Simulation summary

WC predicts that RbMg4As3 [P4/mmm] has a calculated band gap E_g of 1.06 eV.
WC gives Pd3Al [R-3m] a density of states within about 0.4 eV of the Fermi energy of 0.742 states/eV per atom.
r²SCAN predicts that BaSrSn2N4 [I-4] (ε_[110] = +0.5%, uniaxial) has a cell length c of 7.843 Å, a crystallographic density D_x of 6.040 g cm⁻³, a ⟨d_NN⟩ of 2.225 Å, a shortest Ba nearest-neighbour distance of 2.721 Å, a longest Ba bond length in the first coordination shell of 2.721 Å and a mean strain normal to the load axis of -0.239 %.
r²SCAN gives Ir4NiAu [P4/mmm] a density of states within about 0.2 eV of the Fermi energy of 1.003 states/eV per atom.
MS-PBEl predicts that GdSnS [P4/nmm] has a density of states within about 0.2 eV of the Fermi energy of 0.404 states/eV per atom, a spin polarization near the Fermi level of -13.12 % and a maximum local spin moment of 6.857 μB.
rVV10 predicts that Ge2PtS6 [C2/m] has a reciprocal of the direction-averaged inverse hole effective mass of 0.504 m0, a Hill-averaged shear modulus G_H of 26.55 GPa, an isotropic Young's modulus in the Voigt–Reuss–Hill (VRH) scheme of 66.22 GPa and a Hill-averaged Poisson ratio of 0.247.
r2SCAN+rVV10 predicts that ZrTaNb2Ge2 [P4mm] has an average volume per atom of 17.7 A^3/atom.
RPA@r2SCAN gives As3P [P-3m1] a ΔH_mix from the P-3m1 end members P and As of 18.34 meV atom⁻¹.
HSE06+D3(BJ) gives TaSe2 [R-3m] (+3.38% shear deformation between [1-100] and [11-20]) a density of states within about 0.2 eV of the Fermi energy of 0.419 states/eV per atom, an average electron speed at the Fermi level of 6.455 10⁵ m/s, an elastic strain energy of 4.797 meV atom⁻¹ and a τ of 2.233 GPa.
r²SCAN predicts that ZrNi4Ag [F-43m] has an average volume per atom of 13.0 A^3/atom.
In the lab, TiSi2 (orthorhombic, Fddd) shows a formation enthalpy of -42.9 kcal/mol. GGA-PBEsol gives hexagonal C40 TiSi2 an enthalpy of formation of -0.66 eV per atom.
r²SCAN gives Mn3AgAs [P-4m2] a density of states within about 0.4 eV of the Fermi energy of 0.538 states/eV per atom, a maximum zone-centre vibrational frequency of the computational cell of 276.7 cm^-1 and a maximum local spin moment of 4.240 μB.